{"formula": "tetragonal CoNi4", "sg": "I4/m", "case": "(110) surface, t_film = 11.6 Å", "xc": "TM", "remark": "doubtful: it includes the strain energy of another functional's geometry", "surface energy [J/m2]": 3.2}
{"formula": "Ni2P2O7", "sg": "C2/m", "case": "(110) surface, 9.9 Å film", "xc": "BEEF-vdW", "remark": "not the ground state; doubtful: it includes the strain energy of another functional's geometry", "surface energy [J/m2]": 0.4}
{"formula": "tetragonal CaCuSn", "sg": "P4/nmm", "case": "(100) surface, t_film = 8.9 Å", "xc": "DFT-HSE06", "remark": "doubtful: it includes the strain energy of another functional's geometry", "surface energy [J/m2]": 0.8}
{"formula": "tetragonal Ta5W", "sg": "P4/mmm", "case": "(110) surface, t_film = 9.2 Å", "xc": "DFT-PBEsol", "surface energy [J/m2]": 2.7}
{"formula": "rhombohedral Zr3TaC2N2", "sg": "R-3m", "case": "(11-20) surface, t_film = 6.4 Å", "xc": "DFT-r2SCAN", "surface energy [J/m2]": 3.2}
{"formula": "hexagonal LaRhGa", "sg": "P-62m", "case": "(10-10) surface, t_film = 6.1 Å", "xc": "PET-MAD-S 1.6 (machine-learned potential)", "surface energy [J/m2]": 1.1}
{"formula": "tetragonal Pt5Ni4", "sg": "I4/mmm", "case": "(110) surface, t_film = 11.3 Å", "xc": "DFT-r2SCAN", "surface energy [J/m2]": 2.0}
{"formula": "Sc5S2", "sg": "C2/c", "case": "(100) surface, 14.5 Å film", "xc": "DFT-PBEsol", "surface energy [J/m2]": 1.5}
{"formula": "LaAu2ZnGa2", "sg": "P-3m1", "case": "(11-20) surface, 8.7 Å film", "xc": "LDA (VWN)", "remark": "doubtful: it includes the strain energy of another functional's geometry", "surface energy [J/m2]": 1.2}
{"formula": "hexagonal Zr4GaSnC2", "sg": "P-6m2", "case": "(11-20) surface, t_film = 6.6 Å", "xc": "PET-OMAD-S (machine-learned potential)", "surface energy [J/m2]": 2.0}
{"formula": "tetragonal Ni6GeTe2", "sg": "I4mm", "case": "(100) surface, t_film = 7.4 Å", "xc": "DFT-r2SCAN", "surface energy [J/m2]": 1.1}
{"formula": "rhombohedral Cd4ZnSe5", "sg": "R3m", "case": "(11-20) surface, t_film = 4.2 Å", "xc": "DFT-PBEsol", "surface energy [J/m2]": 0.3}